With DFT (r2SCAN), we obtain for SrCaSn (Pnma) a lattice contribution to the thermal conductivity at 300 K, maximized over direction (Boltzmann equation, r2SCAN functional) of 2.22 W m-1 K-1.
Calculations on the (310) surface of Fe8Zn (I4/mmm) with DFT (r2SCAN) yield a surface energy σ of 2.32 J/m².
Calculations on CrAgF6 (P-1, no. 2) with r2SCAN+U yield a max. atomic moment of 1.57 μ_B, a magnetisation μ0M of 0.11 T and an energy of the lowest non-ferromagnetic order relative to the ferromagnetic state of -58 meV per magnetic atom.
With DFT (r2SCAN), we obtain for In2CuAsS2 (I-4m2, no. 119) (remark: without scattering by electrons) a phononic thermal conductivity κph parallel to the crystallographic a axis at 300 K from the BTE at the r2SCAN level of 6.83 W m-1 K-1, a phonon thermal conductivity along b at 300 K from r²SCAN Boltzmann transport calculations of 6.83 W m-1 K-1, a phonon thermal conductivity along the c axis at 300 K from r2SCAN Boltzmann transport calculations of 4.92 W m-1 K-1, a κL (avg., isotopically pure, 300 K, r2SCAN-BTE) of 6.21 W m-1 K-1 and a lattice contribution to the thermal conductivity at 300 K, maximized over direction (Boltzmann equation, r2SCAN functional) of 6.83 W m-1 K-1.
With DFT (r2SCAN), we obtain for Mg2Ag2TeO6 (C2/m, no. 12) a bulk modulus K of 84 GPa.
Calculations on Ga2SrS4 (Cccm, no. 66) with DFT (r2SCAN) yield an atomic volume of 23.9 Å³/atom.
Calculations on Bi8S3(01-15) surface (R-3m, no. 166) with DFT (r2SCAN) yield a work function Φ of 4.06 eV.
With Boltzmann transport at a constant relaxation time (r2SCAN's bands fitted to HSE06's, with spin-orbit coupling), we obtain for CdCu2GeTe2Se2 (Fmm2, no. 42) (temperature: 600, bands: hse06) a thermopower of the undoped material at 600 K of -191 uV/K.
With DFT (r2SCAN), we obtain for rutile SnO2 a lattice contribution to the thermal conductivity at 300 K, maximized over direction (Boltzmann equation, r2SCAN functional) of 59.88 W m-1 K-1.
With r2SCAN+rVV10, we obtain for ScAsTe (Pnma, no. 62) a density ρ of 6.16 g/cm^3, an energy relative to competing phases of 22 meV atom⁻¹ and an atomization energy per atom of 4.38 eV atom⁻¹.
With DFT (r2SCAN), we obtain for Sc2CoGe2 (P4/mbm) a density ρ of 5.74 g/cm^3, an energy relative to competing phases of 74 meV atom⁻¹, an atomization energy per atom of 4.80 eV atom⁻¹ and a DOS at the Fermi level of 0.46 per eV per atom.
Calculations on TaSc4N5 (P63/mmc, no. 194) with DFT (r2SCAN) yield an atomic volume of 11.1 Å³/atom.